DFT results

H-terminated Si(100)-(2×1) (one H per dimer atom), one impact of a neutral 15 eV Ar atom, incident along the normal, aimed at a point 0.1 Å from the middle of the widest gap between the top atoms, on a line that passes 1.91 Å from Si 1.2 Å below the top and 0.15 Å from Si 2.5 Å below the top, slab at 0 K, at the moment of the greatest force on the projectile | PBEsol on r2SCAN geometries (remark: not checked against measurements; one trajectory, not a mean) | E$_{pot}$ − E$_{pot}$(slab at rest, projectile at ∞): 8.56 eV
rearranged form of amorphous SiO2 with F, one impact of a neutral 5 eV F atom, incident along the normal, on a line that passes 0.56 Å from F 1.4 Å below the top and 0.92 Å from Si 2.3 Å below the top, slab at 0 K, at the moment of the greatest force on the projectile | DFT (r2SCAN) (remark: not checked against measurements; one trajectory, not a mean; a learned potential made the glass) | E$_{pot}$ − E$_{pot}$(slab at rest, projectile at ∞): 2.27 eV